HfPtS4 in P2/m, #10 was studied in GW (G0W0@PBE) (remark: doubtful: the step to a band edge, which was taken from another method's bands, may not hold here), where its calculated band gap equals 1.33 eV.
Ge2As2Te5 in P-3m1, #164 (+0.8% biaxial strain parallel to (0001)) was studied in rev-vdW-DF2, where its calculated smallest direct gap equals 0.353 eV.
Within DFT-r2SCAN, Hf4C3Si in P63/mmc, #194 is found to have a density of 11.53 g/cm³, a mean distance to the nearest neighbour of 2.335 Å, a lattice constant a of 3.297 Å, a lattice constant c of 23.81 Å and a mean distance from the Hf site to its first shell of neighbours of 2.307 Å.
Ba3ZrTi2O9 in Pmm2, #25 (shear strain of +3.38% between the [100] and [010] directions) was studied in DFT-PBE (remark: doubtful), where its hole mass (harmonic mean over directions) equals 1.370 m_e.
Sn2CSi5 in Cmm2, #35 (uniaxially strained by -1.5% along [010]) was studied in PET-OMat-S (machine-learned potential), where its volume equals 20.6 Å³/atom.
Within DFT-PBEsol, MnCoAs4 in P2/m, #10 (-2% biaxial strain parallel to (001)) is found to have a lattice constant a of 5.164 Å, a lattice constant b of 2.810 Å, a lattice constant c of 6.002 Å, a density of 7.886 g/cm³, a mean distance to the nearest neighbour of 2.334 Å and a shortest distance from As to its first shell of neighbours of 2.333 Å.
MgPb2TeO6 in Fm-3m (-0.75% biaxial strain in the (001) plane) was studied in DFT-PBEsol, where its calculated band gap equals 2.56 eV.
Cs2Au2Br3Cl3 in Fmm2, #42 was studied in DFT-HSE06, where its calculated smallest direct gap equals 0.823 eV.
Within RPBE, Sr2ScNbO6 in P4/mmm, #123 (remark: doubtful: it includes the strain energy of another functional's geometry) is found to have a formation energy of -2.89 eV/atom.
CuCo5O6 in P3m1 (at 8 GPa) was studied in MACE-MPA-0 (machine-learned potential), where its volume equals 11.6 Å³/atom.
Li2RhAlO4 in P-3m1, #164 was studied in optB86b-vdW, where its calculated band gap equals 1.28 eV.
LaNbC2 in P4/mmm, #123 was studied in DFT-PBEsol, where its density equals 7.345 g/cm³, its mean distance to the nearest neighbour equals 2.430 Å, its lattice constant a equals 3.437 Å, its lattice constant c equals 4.897 Å and its mean distance from the La site to its 6 nearest neighbours equals 2.436 Å.